When the band of the bend of CH bonded to two C and Hf (mixed with the rock of CH3 bonded to N; the 2nd highest in wavenumber of 5 such; 2 modes per cell) at the reacting site before the step O-Hf(C5H5)(NMe2)2* → O-HfH(C5H5)(NMe2)* + MeN=CH2 (earlier: HfCp(NMe2)3 binds at O-H and loses NMe2 as HNMe2) on low-cristobalite SiO$_2$(101) (single-silanol coverage: 4.9 nm⁻²) (1.6 nm² cell) is calculated with r²SCAN+rVV10 (remark: such values missed their lab check in r2SCAN+rVV10), the harmonic wave number of the lowest-energy mode in the band is 1084 1/cm and the highest harmonic normal-mode frequency within the band is 1093 1/cm. When the gas-phase reaction MgCp2 + NH3 → MgCp(NH2) + CpH is calculated with transition-state theory on CCSD(T)//PBE0-D3(BJ) (remark: not checked against measurements; the saddle lies below the separated products; the barrier from the reactants' complex may be much higher), the log10 of the effective first-order rate constant in s⁻¹ for 100 Pa of coreactant at 200 °C is -5.7, the log10 of the effective first-order rate constant in s⁻¹ for 100 Pa of coreactant at 300 °C is -4.1 and the log10 of the effective first-order rate constant in s⁻¹ for 100 Pa of coreactant at 400 °C is -3.0. When the point defect $\mathrm{Si_{i}}$ in GaP (gallium(III) phosphide) (charge +2) is calculated with HSE06 (remark: from a small supercell, whose images affect the defect strongly), the Si–P distance to the 4 nearest P neighbors is 2.36 Å, the harmonic silicon–phosphorus stretch constant for the 4 closest phosphorus atoms is 3.7 eV/Å², the Si–Ga distance to the 6 nearest Ga neighbors is 2.88 Å and the harmonic silicon–gallium stretch constant for the 6 closest gallium atoms is 2.8 eV/Å². We ran optB88-vdW//r²SCAN+rVV10 on the reaction [C4H10O3P]* + MoCl5 → Cl* + [C4H10O3P]MoCl4* at a full inhibitor layer of butylphosphonic acid (bound by BuPO3H2 → PC4H10O3* + ½ H2; 5.4 per nm²), less one molecule per cell, on pristine W(110) (1.48 nm² cell) (remark: not checked against measurements; the reference layer relaxed to a lower form; the top may be a constrained point on the way into the layer) and found that its E$_{TS}$ − E(separated reactants) is -1.99 eV.